Calculated properties

freestanding HfO$_2$ membrane with (211) faces and 5 cation layers, derived from the antipolar orthorhombic Pbca polymorph, Miller indices referred to a 10.0 × 5.2 × 5.0 Å cell, under +3% biaxial strain, clean surfaces by one-shot HSE06 on r2SCAN+rVV10 orbitals and geometries (remark: not checked against measurements; it may have no barrier to the lower form; only metastable) -> specific surface energy (mean of both faces, relative to the equally strained crystal) 1.33 J/m^2, energy relative to the unstrained bulk monoclinic (P21/c) phase 519.7 meV per cation
cobalt in No. 225, (1 0 0)-oriented surface, without surface reconstruction by r2SCAN+rVV10 on rescaled PBEsol geometries (remark: not checked against measurements) -> specific surface energy 2.77 J/m^2 [experimental value: Co (Fm-3m): mean surface energy = 2.282 J/m² (high temperature, near melting point)]
free-standing (100) slab of tetragonal (P42/nmc) ZrO$_2$ with 8 cation layers, hkl in the 3.6 × 3.6 × 5.2 Å cell setting, O → 2 F substitution at a coverage of 2 per 37 Å² on each surface by one-shot HSE06 on r2SCAN+rVV10 orbitals and geometries (remark: not checked against measurements; it may have no barrier to the lower form; only metastable) -> specific surface energy (mean of both faces, relative to the crystal and free HF and H2O at 0 K) -0.48 J/m^2, relative energy ΔE with the bulk m-phase (P21/c) and isolated HF and H$_2$O at 0 K as reference states -44.5 meV per cation
free-standing (100) slab of tetragonal (P42/nmc) Hf$_{0.5}$Zr$_{0.5}$O$_2$ with 8 cation layers, Miller indices referred to a 3.6 × 3.6 × 5.2 Å cell, alternating Hf and Zr planes, 1 O adsorbed as peroxide per 37 Å² cell on each surface by r2SCAN+rVV10 (remark: not checked against measurements; it may have no barrier to the lower form; only metastable) -> specific surface energy (mean of both faces, relative to the crystal and free O2 at 0 K) 1.89 J/m^2, relative energy (references: bulk monoclinic P21/c and free O$_2$, 0 K) 640.1 meV per cation, ΔE above the lowest-energy configuration found for the same film 82 meV per cation, unsigned vacuum potential jump ΔV$_{vac}$ between opposite faces 0.03 eV
free-standing slab model of the anatase (I41/amd) TiO$_2$ (100) surface containing 8 cation layers, 2×1 cell of area 72 Å², 3 O added to each side in a peroxo configuration by r2SCAN+rVV10 (remark: not checked against measurements) -> specific surface energy (mean of both faces, relative to the crystal and free O2 at 0 K) 1.40 J/m^2, reaction energy per O added to the bare film as a peroxide from O$_2$ (negative if favourable) 0.649 eV, unsigned vacuum potential jump ΔV$_{vac}$ between opposite faces 0.00 eV, ionisation energy change ΔIE from the bare film (bulk band-edge reference, two-face average) 0.24 eV
a free-standing (10-11) film of 6 cation layers cut from hexagonal (P-3m1) La2O3, indexed on a 3.9 × 3.9 × 6.1 Å cell, 2×1 cell, with 5 H2O taken up on each face per 55 Å² cell by one-shot HSE06 on r2SCAN+rVV10 orbitals and geometries (remark: the same calculation in r2SCAN+rVV10 missed its lab check) -> specific surface energy (mean of both faces, relative to the crystal and free H2O at 0 K) -0.83 J/m^2, integral adsorption energy per H$_2$O, starting from the uncovered film (negative for exothermic uptake) -1.387 eV
free-standing fluorite (Fm-3m) CeO$_2$(110) slab with 8 cation layers, pristine surfaces, ε$_{biaxial}$ = +2% by HSE06 on r2SCAN+rVV10 geometries (remark: not checked against measurements) -> specific surface energy (mean of both faces, relative to the equally strained crystal) 1.17 J/m^2, energy relative to the bulk cubic (fluorite, Fm-3m) phase without strain 441.1 meV per cation, energy of the equally strained crystal that it was cut from relative to the bulk cubic (fluorite, Fm-3m) phase without strain 45.8 meV per cation, unsigned vacuum potential jump ΔV$_{vac}$ between opposite faces 0.00 eV
freestanding (100)-oriented film of rocksalt ZnO (Fm-3m, 8 cation layers thick), 2 by 2 cell, each surface having taken up 2 HF for every 36 Å² by r2SCAN on r2SCAN+rVV10 geometries (remark: not checked against measurements) -> specific surface energy (mean of both faces, relative to the crystal and free HF at 0 K) -0.45 J/m^2, energy with respect to bulk wurtzite (P63mc) and gas-phase HF at 0 K 139.5 meV per cation, energy of the crystal that it was cut from relative to the bulk wurtzite (P63mc) phase 203.3 meV per cation, integral adsorption energy per HF, starting from the uncovered film (negative for exothermic uptake) -1.443 eV